{"compound": "a free-standing (110) film of 6 cation layers cut from rutile (P42/mnm) TiO2", "system": "2×1 cell, bare, doped with 1 Zn for Ti and 1 O vacancy per 38 Å² cell, dopants in the middle layers", "method": "PBEsol on r2SCAN+rVV10 geometries", "remark": "not checked against measurements", "solution energy (taking up wurtzite ZnO and giving off rutile TiO2) [eV per Zn]": 1.503, "magnitude of the dopant-induced change in the vacuum potential step across the slab [eV]": 0.29}